1. monoclinic HfO2 in P21/c, interstitial H next to interstitial H, in its lowest form at each charge: HSE06 hybrid DFT (remark: the pair may not be bound; not checked against measurements) lowest principal value of the defect elastic dipole, q = +2, Fermi energy at the valence-band maximum (expansion positive) -2.7 eV, intermediate principal double-force moment of the defect (elastic dipole, positive = expansive), charge +2, Fermi level at the top of the valence band 3.4 eV, maximum eigenvalue of the elastic dipole tensor P_ij for q = +2 and E_F = E_VBM (positive = expansive) 11.7 eV